Calculations on VLiNa2F6 (P2_1/c) with r2SCAN+U yield a distance to the convex hull of 3 meV per atom and a density of 3.26 g/cm^3.
With HSE, we obtain for In2FeTeO8 (Cmmm) a max. abs. magnetic moment per Fe atom (within atomic spheres) of 3.33 μ_B.
Calculations on CdRbP (P6_3/mmc) with HSE yield a computed Eg (direct) of 1.01 eV and a computed electronic band gap Eg with SOC included of 0.99 eV.
Calculations on Fe3GaN (Cmcm) with r²SCAN yield a ΔEf of -0.04 eV atom⁻¹.